Calculated properties

compound, system, method, remark, ΔE_B(Ti 2p3/2) relative to the substrate line [eV]
NH-terminated TiN(111) (1 ML of NH on the sites of the next N layer), "Ti atom (in Cl2Ti; bonded to 2 Cl, and to 3 N of the surface) of the adsorbed product of the step N-TiCl3* + H → N-TiCl2* + HCl (earlier: TiCl4 binds at N-H and loses Cl as HCl), surface coverage 1.08 nm⁻²", PBEsol ΔSCF on r2SCAN+rVV10 geometries, "its lab check passed, but had no case like this; an idealized termination; the product may have lower forms; less sure for a transition metal in a compound", 0.50
"hydroxylated anatase TiO2(001), with 4.7 terminal OH per nm²", "Ti atom (bonded to 4 Cl, and to O of the surface) of intact adsorbed TiCl4, coverage 0.78 per nm²", HSE06 ΔSCF on r2SCAN+rVV10 geometries, "its lab check passed, but had no case like this; the real surface's full reconstruction is left out; a bond of the surface opens; less sure, as electrons probably drifted into a level that the hole pulls down; less sure for a transition metal in a compound", -0.07
clean C54-TiSi2(001), "surface Ti atom (bonded to 8 Si, and to 5 C of the adsorbate; 0.4 Å above the adsorbate-free surface's top heavy atom) beside intact adsorbed HfCp(NMe2)3, surface coverage 0.64 nm⁻²", PBEsol ΔSCF on r2SCAN+rVV10 geometries, "its lab check passed, but had no case like this; the thin slab distorts; the surface is metastable, as it has a lower form; partly dissociated, with a bond stretched by over 18%; at best metastable, as a reacted form is lower", 0.87